First-principles data

amorphous hafnium niobium tantalum oxide (Nb/(Hf+Nb+Ta) = 0.37, Ta/(Hf+Nb+Ta) = 0.13) by r2SCAN+rVV10 (remark: a learned potential made the glass; this method failed its lab check; its conductivities tend to be low) → harmonic Allen-Feldman heat conductivity at 300 K 0.706 W m-1 K-1, thermal diffusivity α at 300 K 0.313 mm²/s